{"compound": "lutetium-doped wurtzite GaN (16.7% of cation sites)", "system": "(0001) film, 0% biaxial strain, Ga40Lu8N48 SQS cell, homogeneous polarization switching via the h-BN-like structure", "method": "r²SCAN+rVV10", "volume per cation site (at the transition state) [Å³]": 23.29, "c/a ratio (at the transition state)": 1.545, "calculated band gap (at the transition state) [eV]": 2.1}
{"compound": "polar orthorhombic (Pca21) Hf0.5Zr0.5O2 with Sc on 6.25% of the cation sites and compensating vacancies on 1.56% of the O sites", "system": "(001) epitaxial film, biaxial strain of +1%, alloy modelled by one Hf15Zr15Sc2O63 SQS, spatially uniform switching via a tetragonal structure", "method": "r²SCAN+rVV10", "volume per cation site (at the transition state) [Å³]": 34.00, "calculated band gap (at the transition state) [eV]": 4.3}